When the (10-10) facet of Rb<sub>3</sub>K<sub>2</sub>AgSb<sub>2</sub> in R-3m (slab thickness = 8.7 Å) is calculated with DFT (r2SCAN), the mean nearest-neighbour (NN) spacing is 3.189 angstrom, the distance between the top and bottom atomic planes of the slab is 9.780 angstrom and the smallest interatomic separation is 2.587 angstrom.
When the (100) facet of ordered Cd<sub>0.2</sub>Zn<sub>0.8</sub>Te in I-4 (slab thickness = 19.4 Å) is calculated with hybrid DFT (HSE06), the mean nearest-neighbour (NN) spacing is 2.621 angstrom, the distance between the top and bottom atomic planes of the slab is 19.52 angstrom and the smallest interatomic separation is 2.463 angstrom.